Q: What does RPBE give for F diffusion along the Σ5(310)[001] STGB in fcc Ir (remark: the same calculation in r2SCAN missed its lab check)?
A: The Em of the substitutional F–Ir vacancy pair along [001] is 1.59 eV, the Em of the substitutional F–Ir vacancy pair along [13̄0] is 1.55 eV, the F_i migration barrier, [001] direction is 2.11 eV and the F_i migration barrier, [13̄0] direction is 1.29 eV.